Simulation summary

Within DFT-r2SCAN, the (0001) Sn$_{3}$Au$_{3}$In surface (space group R-3) (11.9 Å thick layer) is found to have a mean distance to the nearest neighbour of 2.782 Å, a distance between the film's outermost nuclei of 9.856 Å and a shortest distance between two atoms of 2.757 Å.
the (100) Ga$_{4}$CuRh$_{3}$ surface (space group I4/mmm) (10.1 Å thick layer) was studied in DFT-PBEsol, where its mean distance to the nearest neighbour equals 2.526 Å, its distance between the film's outermost nuclei equals 8.503 Å and its shortest distance between two atoms equals 2.471 Å.